First-principles data

formula & space group & case & functional & result \\
\hline
TaMo8 & I4/mmm & (110) surface, 13.3 Å film & HSE06 & calculated bandgap 0.0 eV \\
CaYPt$_{2}$ & #123 & - & r²SCAN & DOS near E$_{F}$ (about ±0.4 eV) 0.406 states/eV per atom \\
Ti$_{2}$AgAl$_{3}$ & #156 & - & PET-OMat-S (machine-learned potential) & formation energy -0.1 eV per atom \\
Ba6GaSb2 & P31m & - & r²SCAN+SOC & DOS near E$_{F}$ (about ±0.4 eV) 0.957 states/eV per atom \\